Task: estimate the SevenNet-0 (machine-learned potential) result for the (111) surface plane of frankdicksonite (barium difluoride) (film 7.2 angstroms in thickness).
Answer: surface energy σ 0.30 J m-2
Measurements on it find a surface energy of 0.28 J/m² ((111) face, extrapolated to 0 K, cleavage or contact angle).